DFT results

* α-quartz SiO2 in P3221, B on Si's site next to interstitial Cu, charge +1, C1 symmetry, local vibrational mode: the 3rd highest of 3, in a phonon gap: RPBE at r2SCAN's lattice (remark: its lab check passed, but had no case like this) harmonic wavenumber 903 cm-1
* H-covered Si(001)-2×1, loss peak (mostly the Ge-H stretch of GeH bonded to Ge and two Si) in the infrared difference spectrum (after less before, reacting groups only, field normal to the surface, 20 cm-1 line width) of the step BH3(g) + H* → BH2* + H2(g) (at a surface Ge atom next to Ge), 2.4 nm² cell: r2SCAN+rVV10 (remark: the product may have lower forms) harmonic wavenumber 2077 cm-1